{"compound": "quartz (silicon dioxide)", "space_group": "P3221, No. 154", "method": "HSE06", "computed largest energy gap near the Fermi level [eV]": 7.604, "computed HOMO-LUMO energy gap ΔEHL [eV]": 7.604, "expt.": "band gap 9.0 eV (quartz, approximate)"}